Calculated properties

- Cs$_2$AgVBr$_6$ in #225: HSE06 calculated E$_{gap}$ 2.51 eV
- Ba$_3$Pd$_2$As$_2$ in #71: HSE06 calculated E$_{gap}$ 0.00 eV